First-principles data

[r2SCAN+rVV10] CsBi2CuS4 (cesium bismuth copper sulfide) (#36): modulus of hydrostatic compression = 26.7 GPa